Simulation summary

OH-terminated m-HfO2(-111) (terminal OH: 2.3 nm⁻², bridging OH: 2.3 nm⁻²), surface Hf atom (bonded to 6 O, and to N of the adsorbate; 1.8 Å below the adsorbate-free surface's top heavy atom) beside the adsorbed product of the step O-Hf(C5H5)(NMe2)2* + H2O → O-Hf(C5H5)(NMe2)(OH)* + HNMe2 (earlier: HfCp(NMe2)3 binds at O-H and loses NMe2 as HNMe2), θ = 0.76 nm⁻² by r2SCAN on r2SCAN+rVV10 geometries (remark: the product may have lower forms) => Q_Bader of Hf (ground state) 2.65 e, Bader charge of Hf with the core hole (hole charge included) 2.77 e
HfZrO4 (Pc, #7), O vacancy (V_O), polar orthorhombic phase, Hf and Zr in alternate (001) planes, charge 0, on the O site with 2 Hf at 2.12 to 2.24 Å and 2 Zr at 2.15 to 2.26 Å, atom: Hf with 6 O at 2.05 to 2.22 Å, 2.1 Å from the defect by r2SCAN (remark: the vacancy's electrons may be shared out unevenly) => QTAIM atomic charge of Hf in the ground state 2.39 e, shift in the QTAIM atomic charge of Hf from its value in the defect-free crystal -0.27 e
α-cristobalite SiO2(101) with 4.9 Q³ silanols/nm², Hf atom (in C8H19HfN2; bonded to 2 N and C, and to 2 O of the surface) of the adsorbed product of the step O-Hf(NEt2)3* → O-Hf(NEt2)(NEtCHMe)* + HNEt2 (earlier: Hf(NEt2)4 binds at O-H and loses NEt2 as HNEt2), θ = 0.61 nm⁻² by r2SCAN on r2SCAN+rVV10 geometries (remark: the product may have lower forms) => Q_Bader of Hf (ground state) 2.32 e, Bader charge of Hf with the core hole (hole charge included) 2.35 e, screening electrons gained by the adsorbate with the core hole (Bader count, which overstates charge transfer) 0.25